Simulation summary

r2SCAN gives the (10-14) surface of BaPbTe2 in R-3m an IP of 4.7 eV.
r²SCAN+rVV10 gives the (103) surface of NaSr4GaAs2Te3 in C2/c an IP of 4.1 eV.